DFT results

HSE06 run on Pb3ZnSSe3 [Amm2] finished: density = 7.047 g/cm³, mean distance to the nearest neighbour = 2.658 Å, lattice constant a = 4.234 Å, lattice constant b = 11.45 Å, lattice constant c = 9.292 Å, mean distance from Se to its nearest neighbour = 2.559 Å
HSE06 run on Be2SnZn2S5 [Imm2] finished: density = 3.708 g/cm³, mean distance to the nearest neighbour = 2.235 Å, lattice constant a = 3.670 Å, lattice constant b = 20.84 Å, lattice constant c = 5.010 Å, mean distance from the S site to its first shell of neighbours = 2.303 Å
r2SCAN run on SnGe [F-43m], -2.25% biaxial strain in the (110) plane finished: density = 5.706 g/cm³, mean distance to the nearest neighbour = 2.614 Å, shortest distance from Ge to its first shell of neighbours = 2.614 Å, longest distance from Ge to its first shell of neighbours = 2.638 Å, strain normal to the (110) plane = 1.331 %
HSE06 run on K2CrH5 [P4/mmm] (remark: not the ground state) finished: density = 1.737 g/cm³, mean distance to the nearest neighbour = 2.008 Å, lattice constant a = 6.001 Å, lattice constant c = 3.589 Å, mean distance from K to its 10 nearest neighbours = 2.845 Å
r2SCAN run on V2Te [I4/mmm] finished: density = 7.974 g/cm³, mean distance to the nearest neighbour = 2.695 Å, lattice constant a = 3.371 Å, lattice constant c = 8.413 Å, mean distance from the V site to its 10 nearest neighbours = 2.766 Å
PBEsol run on ZrAg2Au [I4/mmm] finished: density = 11.81 g/cm³, mean distance to the nearest neighbour = 2.901 Å, lattice constant a = 4.217 Å, lattice constant c = 7.969 Å, mean distance from the Zr site to its 12 nearest neighbours = 2.928 Å
r2SCAN run on ScPd2Zn [P4/mmm] finished: density = 8.530 g/cm³, mean distance to the nearest neighbour = 2.772 Å, lattice constant a = 4.114 Å, lattice constant c = 3.717 Å, mean distance from the Zn site to its 12 nearest neighbours = 2.818 Å
r2SCAN+rVV10 run on nickel monotelluride [R-3m] finished: density = 7.825 g/cm³, mean distance to the nearest neighbour = 2.462 Å, lattice constant a = 3.795 Å, lattice constant c = 19.01 Å, mean distance from the Ni site to its 6 nearest neighbours = 2.462 Å; vs measured: NiTe (NiAs type, P63/mmc): density = 8.08 g/cm³ (powder, pycnometry)
r2SCAN run on HfTi2Te3H6 [Cm] finished: density = 7.142 g/cm³, mean distance to the nearest neighbour = 2.134 Å, lattice constant a = 6.008 Å, lattice constant b = 10.46 Å, lattice constant c = 5.307 Å, β of the conventional cell = 112.4 °
r2SCAN run on HfZrInAl [P4mm] finished: density = 8.433 g/cm³, mean distance to the nearest neighbour = 2.969 Å, lattice constant a = 3.054 Å, lattice constant c = 8.687 Å, mean distance from the Zr site to its 12 nearest neighbours = 3.071 Å
PBEsol run on Y2Au2Te [Amm2] finished: density = 9.030 g/cm³, mean distance to the nearest neighbour = 2.948 Å, mean distance from Au to its 3 nearest neighbours = 2.634 Å
r2SCAN run on Ba2CaSbBr2Cl [P4/mmm] finished: density = 3.718 g/cm³, mean distance to the nearest neighbour = 3.220 Å, lattice constant a = 6.635 Å, lattice constant c = 6.408 Å, mean distance from the Ba site to its 6 nearest neighbours = 3.280 Å
r2SCAN run on Ti2TaMo3 [P3m1] finished: density = 9.645 g/cm³, mean distance to the nearest neighbour = 2.719 Å, lattice constant a = 4.477 Å, lattice constant c = 5.599 Å, mean distance from the Mo site to its first shell of neighbours = 2.835 Å
r2SCAN+rVV10 run on InGeS [R-3m] finished: density = 4.806 g/cm³, mean distance to the nearest neighbour = 2.496 Å, lattice constant a = 3.936 Å, lattice constant c = 33.92 Å, mean distance from the S site to its 3 nearest neighbours = 2.531 Å
r2SCAN run on PbB2ZrS5O [P1] finished: density = 4.028 g/cm³, mean distance to the nearest neighbour = 1.846 Å, lattice constant a = 5.853 Å, lattice constant b = 5.907 Å, lattice constant c = 7.339 Å, mean distance from O to its nearest neighbour = 1.342 Å
r2SCAN run on TiPtSi [F-43m], biaxial ε∥ = +0.5%, (001) plane finished: density = 8.862 g/cm³, mean distance to the nearest neighbour = 2.546 Å, shortest distance from Pt to its first shell of neighbours = 2.546 Å, longest distance from Pt to its first shell of neighbours = 2.546 Å, strain normal to the (001) plane = -0.573 %
rVV10 run on MoV2S6 [R-3] finished: density = 4.036 g/cm³, mean distance to the nearest neighbour = 2.383 Å, lattice constant a = 5.603 Å, lattice constant c = 17.72 Å, mean distance from the V site to its 6 nearest neighbours = 2.378 Å
HSE06 run on Rb2Ag2ThO4 [C2/m] finished: density = 6.341 g/cm³, mean distance to the nearest neighbour = 2.214 Å, lattice constant a = 13.35 Å, lattice constant b = 3.825 Å, lattice constant c = 9.715 Å, β of the conventional cell = 133.9 °
r2SCAN run on TaNb3Mo2C3 [P3m1] finished: density = 9.407 g/cm³, mean distance to the nearest neighbour = 2.159 Å, lattice constant a = 3.110 Å, lattice constant c = 14.49 Å, mean distance from the Mo site to its 3 nearest neighbours = 2.127 Å
r2SCAN run on Ti3RuCN3 [P4mm] finished: density = 6.360 g/cm³, mean distance to the nearest neighbour = 2.051 Å, lattice constant a = 3.035 Å, lattice constant c = 8.467 Å, mean distance from the Ru site to its 6 nearest neighbours = 2.152 Å
r2SCAN run on ZnCdAs2O7 [Cc] finished: density = 5.169 g/cm³, lattice constant a = 6.900 Å, lattice constant b = 8.792 Å, lattice constant c = 9.595 Å, β of the conventional cell = 104.0 °, mean distance from Zn to its 5 nearest neighbours = 2.067 Å
r2SCAN run on ScIn3Se6 [R3] finished: density = 5.624 g/cm³, mean distance to the nearest neighbour = 2.691 Å, lattice constant a = 6.896 Å, lattice constant c = 18.57 Å, mean distance from the Se site to its 4 nearest neighbours = 2.757 Å
PBEsol run on FrNa4Br5 [Immm] finished: density = 3.762 g/cm³, mean distance to the nearest neighbour = 2.968 Å, lattice constant a = 4.285 Å, lattice constant b = 6.635 Å, lattice constant c = 22.18 Å, mean distance from the Na site to its 6 nearest neighbours = 3.106 Å
r2SCAN run on ordered Zn0.25Cd0.75P2 [P1] finished: density = 4.018 g/cm³, mean distance to the nearest neighbour = 2.283 Å, lattice constant a = 5.156 Å, lattice constant b = 5.341 Å, lattice constant c = 9.762 Å, mean distance from Cd to its 4 nearest neighbours = 2.573 Å